optB86b-vdW predicts that Zr3Te2 (I4/mmm) has a computed band-gap energy of 0.00 eV.
HSE06 gives rhombohedral ScVO₃ (R-3) a computed band-gap energy of 2.97 eV.
HSE06 predicts that trigonal U(HPO₃)₂ (P-3m1) has a computed band-gap energy of 3.30 eV.
HSE06 predicts that monoclinic CaYFeNbO₆ (P2₁) has a computed band-gap energy of 2.49 eV.
HSE06 predicts that monoclinic Li₃Sr₅Ag₂Te₅F₅ (P2/c) has a computed band-gap energy of 3.01 eV.
r2SCAN+rVV10 gives Rb4MgO3 (P21/c) a computed band-gap energy of 1.97 eV.
r2SCAN gives trigonal CoNiSn₃ (P3m1) a computed band-gap energy of 0.00 eV.
r2SCAN+U gives monoclinic BaV(PO₄)₂ (C2/m) a computed band-gap energy of 1.43 eV.
PBEsol predicts that tetragonal Ni₆SnTe₂ (I4mm) has a computed band-gap energy of 0.00 eV.
HSE06 predicts that hexagonal RbNa₂Sc₂InO₆ (P6₃/mmc) has a computed band-gap energy of 4.25 eV.
HSE06 gives monoclinic Zn₈(NH₂)₃(OH)₂F₁₁ (Pm) a computed band-gap energy of 4.84 eV.
HSEsol predicts that orthorhombic Sr₂SnO (Cmcm) has a computed band-gap energy of 0.00 eV.
HSE06 predicts that Ba2CaB2N4 (P21/c) has a computed band-gap energy of 3.60 eV.
DD-r2SCANH with spin-orbit coupling gives LaTeI (Pnma) a computed band-gap energy of 2.90 eV.
DD-RSH-CAM with spin-orbit coupling gives spinel Y₂CdSe₄ (Fd-3m) a computed band-gap energy of 1.75 eV.
r2SCAN predicts that NaLi2In4Rh5F30 (P-3) has a computed band-gap energy of 1.36 eV.